{"formula": "wurtzite AlN", "sg": "P63mc", "case": "zirconium-hafnium pair (Zr_Al–Hf_Al), charge 0, spin 1, about Cs symmetry, nucleus: Al with 4 N at 1.86 to 1.90 Å, 3.2 Å from the atom with the most spin, mean of 2 alike", "xc": "r2SCAN on HSE06 geometries", "remark": "the ground state is unsure; the isotropic part lacks core polarization", "isotropic ²⁷Al HFCC [MHz]": 3.27, "²⁷Al anisotropic hyperfine constant b (A∥ = a + 2b) [MHz]": 0.41}
{"formula": "alpha-Al2O3", "sg": "R-3c", "case": "zinc-fluorine pair (Zn_Al–F_O), charge -1, spin 1/2, about C1 symmetry, nucleus: Al with 5 O at 1.83 to 2.00 Å, 3.27 Å from the atom with the most spin", "xc": "r2SCAN on HSE06 geometries", "remark": "this charge is never the stable one; the isotropic part lacks core polarization", "isotropic ²⁷Al HFCC [MHz]": 389, "²⁷Al anisotropic hyperfine constant b (A∥ = a + 2b) [MHz]": 16.7}